Simulation summary

Within DFT-LDA, C_{N} (next to 4 In and 2 Y) in YIn3N4 (space group Pm-3m, No. 221) (1 of 16 replaced) (remark: doubtful) is found to have a density of states within about 0.4 eV of the Fermi level of 0.167 states/eV per atom.